{"formula": "amorphous Al₂O₃ with 14.4 S-for-O substitutions per nm² on its originally clean surface", "case": "reaction O(surface) + H2S(g) → S(surface) + H2O(g), 1.11 nm² slab cell", "xc": "rev-vdW-DF2//r²SCAN+rVV10", "remark": "not checked against measurements; a rebuilt layer, which a real surface needn't reach; one patch of a glass that a learned potential made; the slab may be too thin", "mean reaction energy (from zero up to this coverage) [eV]": 0.75, "mean reaction energy (from 9.9 per nm² up to this coverage) [eV]": 0.98}
{"formula": "Ge(111), with one H on each top Ge atom, after adsorbing 7.2 O per nm²", "case": "reaction 1/2 O2(g) → O(surface), 1.25 nm² cell", "xc": "RPBE//r²SCAN+rVV10", "remark": "r2SCAN+rVV10 missed its lab check on metals", "mean reaction energy (from zero up to this coverage) [eV]": -2.30, "mean reaction energy (from 2.4 per nm² up to this coverage) [eV]": -2.29}
{"formula": "initially bare Nb(110), after adsorbing 4.3 I per nm²", "case": "reaction HI(g) → I(surface) + 1/2 H2(g), 0.92 nm² cell", "xc": "r²SCAN+rVV10", "remark": "this method missed its lab check", "mean reaction energy (from zero up to this coverage) [eV]": -3.15}
{"formula": "initially bare Rh(111), after adsorbing 12.1 Cl per nm²", "case": "reaction 1/2 Cl2(g) → Cl(surface), 0.75 nm² cell", "xc": "rev-vdW-DF2//r²SCAN+rVV10", "remark": "r2SCAN+rVV10 missed its lab check; a rebuilt layer, which a real surface needn't reach; r2SCAN+rVV10's magnetism here may be an artefact", "mean reaction energy (from zero up to this coverage) [eV]": -1.39, "mean reaction energy (from 8.0 per nm² up to this coverage) [eV]": -0.61}
{"formula": "reconstructed hydroxylated tetragonal SrTiO₃(001) with SrO termination, μ2-OH bridging two Sr plus lattice OH, after adsorption of 0.8 HCl/nm²", "case": "reaction HCl(g) → HCl(surface, split or whole), 1.21 nm² slab cell", "xc": "(RPA+rSE)@PBEsol//r²SCAN+rVV10", "remark": "not checked against measurements; a rebuilt layer, which a real surface needn't reach; rSE may overbind here", "mean reaction energy (from zero up to this coverage) [eV]": -1.91}
{"formula": "(101) surface of α-cristobalite SiO₂ at an initial F coverage of 4.9 nm⁻², after substitution of 2 F for each of 2.5 O atoms per nm²", "case": "reaction O(surface) + 2 HF(g) → 2 F(surface) + H2O(g), 1.63 nm² slab cell", "xc": "rev-vdW-DF2//r²SCAN+rVV10", "remark": "not checked against measurements", "mean reaction energy (from 1.8 per nm² up to this coverage) [eV]": -0.85}
{"formula": "initially bare Mo(211), after adsorbing 8.3 S per nm²", "case": "reaction H2S(g) → S(surface) + H2(g), 0.97 nm² cell", "xc": "RPBE//r²SCAN+rVV10", "remark": "r2SCAN+rVV10 missed its lab check; a rebuilt layer, which a real surface needn't reach; r2SCAN+rVV10's magnetism here may be an artefact", "mean reaction energy (from zero up to this coverage) [eV]": -2.03}
{"formula": "initially bare Au(100), after adsorbing 0.7 I per nm²", "case": "reaction HI(g) → I(surface) + 1/2 H2(g), 1.34 nm² cell", "xc": "r²SCAN+rVV10", "remark": "this method missed its lab check", "mean reaction energy (from zero up to this coverage) [eV]": -1.48}
{"formula": "GaN(10-10), with one OH on each top Ga and one H on each top N, after replacing 1.0 OH per nm² by Cl", "case": "reaction OH(surface) + HCl(g) → Cl(surface) + H2O(g), 0.99 nm² cell", "xc": "r²SCAN+rVV10", "remark": "not checked against measurements", "mean reaction energy (from zero up to this coverage) [eV]": -0.57}
{"formula": "(101̄0) surface of β-Si₃N₄ bearing 4.5 NH₂ and 4.5 NH per nm², after 4.5 NH₂ per nm² were replaced by F", "case": "reaction NH2(surface) + 1/2 F2(g) → F(surface) + 1/2 N2(g) + H2(g), 1.32 nm² slab cell", "xc": "RPBE//r²SCAN+rVV10", "remark": "not checked against measurements", "mean reaction energy (from zero up to this coverage) [eV]": -2.98}
{"formula": "clean p(2×2)-reconstructed Si(100) surface with asymmetric (buckled) dimers after uptake of 8.5 I atoms/nm²", "case": "reaction 1/2 I2(g) → I(surface), 1.18 nm² slab cell", "xc": "rev-vdW-DF2//r²SCAN+rVV10", "remark": "r2SCAN+rVV10 missed its lab check on metals; a rebuilt layer, which a real surface needn't reach", "mean reaction energy (from zero up to this coverage) [eV]": -1.33, "mean reaction energy (from 6.8 per nm² up to this coverage) [eV]": 0.34}
{"formula": "initially bare TiN(100), after adsorbing 11.2 I per nm²", "case": "reaction HI(g) → I(surface) + 1/2 H2(g), 0.71 nm² cell", "xc": "r²SCAN+rVV10", "remark": "not checked against measurements; a rebuilt layer, which a real surface needn't reach", "mean reaction energy (from zero up to this coverage) [eV]": -0.98}
{"formula": "Al(100) + 3.1 I/nm² (adsorbed on the bare surface)", "case": "reaction HI(g) → I(surface) + 1/2 H2(g), 1.27 nm² slab cell", "xc": "r²SCAN+rVV10", "remark": "this method missed its lab check; a rebuilt layer, which a real surface needn't reach", "mean reaction energy (from zero up to this coverage) [eV]": -1.53}
{"formula": "Ag(100) + 12.0 O/nm² (adsorbed on the bare surface)", "case": "reaction O(g) → O(surface), 1.33 nm² slab cell", "xc": "RPBE//r²SCAN+rVV10", "remark": "r2SCAN+rVV10 missed its lab check; a rebuilt layer, which a real surface needn't reach", "mean reaction energy (from zero up to this coverage) [eV]": -2.94}
{"formula": "diamond(100)-(2×1), with one H on each dimer atom, after adsorbing 1.0 O per nm²", "case": "reaction 1/2 O2(g) → O(surface), 1.01 nm² slab cell", "xc": "HSE06//r²SCAN+rVV10", "remark": "r2SCAN+rVV10 missed its lab check on metals; a rebuilt layer, which a real surface needn't reach", "mean reaction energy (from zero up to this coverage) [eV]": -1.58}
{"formula": "AlN(0001) carrying 0.75 F per outermost Al atom, with 6.0 N/nm² each replaced by 3 F", "case": "reaction N(surface) + 3/2 F2(g) → 3 F(surface) + 1/2 N2(g), 1.00 nm² slab cell", "xc": "r²SCAN+rVV10", "remark": "not checked against measurements; a rebuilt layer, which a real surface needn't reach; the polar slab has an unscreened field", "mean reaction energy (from zero up to this coverage) [eV]": -11.94}
{"formula": "I/InP(110) with 8.2 I atoms nm⁻² adsorbed on the originally clean surface", "case": "reaction HI(g) → I(surface) + 1/2 H2(g), 1.47 nm² slab cell", "xc": "RPBE//r²SCAN+rVV10", "remark": "r2SCAN+rVV10 missed its lab check on metals; a rebuilt layer, which a real surface needn't reach", "mean reaction energy (from zero up to this coverage) [eV]": -0.65}
{"formula": "HCl-exposed hydroxylated m-ZrO₂(001) (starting surface 7.5 bridging OH/nm², HCl uptake 1.9 per nm²)", "case": "reaction HCl(g) → HCl(surface, split or whole), 1.07 nm² slab cell", "xc": "HSE06//r²SCAN+rVV10", "remark": "not checked against measurements", "mean reaction energy (from zero up to this coverage) [eV]": -1.27, "mean reaction energy (from 0.9 per nm² up to this coverage) [eV]": -1.35}
{"formula": "rearranged form of bare C54-TiSi2(001), after adsorbing 11.5 S per nm²", "case": "reaction H2S(g) → S(surface) + H2(g), 1.57 nm² cell", "xc": "RPBE//r²SCAN+rVV10", "remark": "not checked against measurements; a rebuilt layer, which a real surface needn't reach", "mean reaction energy (from zero up to this coverage) [eV]": -0.89}
{"formula": "F/GaAs(110) with 8.9 F atoms nm⁻² adsorbed on the originally clean surface", "case": "reaction 1/2 F2(g) → F(surface), 1.35 nm² slab cell", "xc": "r²SCAN+rVV10", "remark": "this method missed its lab check on metals; a rebuilt layer, which a real surface needn't reach", "mean reaction energy (from zero up to this coverage) [eV]": -3.55, "mean reaction energy (from 5.9 per nm² up to this coverage) [eV]": -3.44}
{"formula": "cubic-phase TaN (100) surface, bare before adsorption, with 20.8 × 10¹⁴ O atoms/cm² adsorbed", "case": "reaction 1/2 O2(g) → O(surface), 0.77 nm² slab cell", "xc": "RPBE//r²SCAN+rVV10", "remark": "not checked against measurements; a rebuilt layer, which a real surface needn't reach; r2SCAN+rVV10's magnetism here may be an artefact; the slab may be too thin; the starting surface has a lower form", "mean reaction energy (from zero up to this coverage) [eV]": -3.88, "mean reaction energy (from 15.6 per nm² up to this coverage) [eV]": -4.54}
{"formula": "H/4H-SiC(112̄0) at 22.4 H per nm², starting from the bare surface", "case": "reaction H(g) → H(surface), 1.07 nm² slab cell", "xc": "r²SCAN+rVV10", "remark": "this method missed its lab check on metals; a rebuilt layer, which a real surface needn't reach", "mean reaction energy (from zero up to this coverage) [eV]": -3.16}
{"formula": "(111) surface of CoSi₂, terminated by a Si-Co-Si trilayer and initially bare, after adsorbing 0.9 O per square nanometre", "case": "reaction H2O(g) → O(surface) + H2(g), 1.10 nm² slab cell", "xc": "rev-vdW-DF2//r²SCAN+rVV10", "remark": "not checked against measurements", "mean reaction energy (from zero up to this coverage) [eV]": -0.17}
{"formula": "initially bare NiSi(010), in the setting Pnma, whose b is the shortest axis, after adsorbing 10.6 S per nm²", "case": "reaction S(g) → S(surface), 1.13 nm² cell", "xc": "rev-vdW-DF2//r²SCAN+rVV10", "remark": "not checked against measurements; a rebuilt layer, which a real surface needn't reach; the starting surface has a lower form", "mean reaction energy (from zero up to this coverage) [eV]": -4.40}
{"formula": "Ru(0001) + 1.3 I/nm² (adsorbed on the bare surface)", "case": "reaction I(g) → I(surface), 0.76 nm² slab cell", "xc": "r²SCAN+rVV10", "remark": "this method missed its lab check", "mean reaction energy (from zero up to this coverage) [eV]": -3.80}